{"compound": "monoclinic TaGeSi", "space_group": "C2", "method": "DFT (PBE)", "remark": "doubtful: it includes the strain energy of another functional's geometry", "formation enthalpy [eV per atom]": -0.31}
{"compound": "monoclinic FeCo3", "space_group": "P2/m", "method": "DFT (PBEsol)", "formation enthalpy [eV per atom]": 0.03}
{"compound": "TiSiC2", "space_group": "P3m1", "method": "DFT (PBEsol)", "formation enthalpy [eV per atom]": -0.11}
{"compound": "Pd4SiGe3", "space_group": "I4mm", "method": "PET-OMAD-S (machine-learned potential)", "formation enthalpy [eV per atom]": -0.49}
{"compound": "orthorhombic Li3AgPd2H4", "space_group": "Amm2", "method": "PET-MAD-S 1.6 (machine-learned potential)", "formation enthalpy [eV per atom]": -0.32}
{"compound": "tetragonal Ti2HfCN2", "space_group": "I4/mmm", "method": "MACE-MPA-0 (machine-learned potential)", "formation enthalpy [eV per atom]": -1.49}
{"compound": "monoclinic LiSbS2", "space_group": "C2/c", "method": "DFT (PBEsol)", "formation enthalpy [eV per atom]": -0.73}
{"compound": "trigonal TiSnSe", "space_group": "P3m1", "method": "r2SCAN meta-GGA", "formation enthalpy [eV per atom]": -0.57}